Simulation summary

amorphous Ga-Zn-O with Ga:Zn = 1:1, O atom (bonded to 2 Ga and 1 Zn; 2.83 Å from the defect) at an O vacancy holding one H (charge +1; as H on metal; the missing O was bonded to 2 Ga and 1 Zn; nearest metals Ga at 1.8 Å, Zn at 2.0 Å, Ga at 2.8 Å, Ga at 3.5 Å and Ga at 3.6 Å) by DFT (r2SCAN) (remark: such values missed their lab check; a learned potential made the glass) → NQCC C_Q for ¹⁷O 5.09 MHz, asymmetry ηQ of the quadrupole coupling tensor 0.61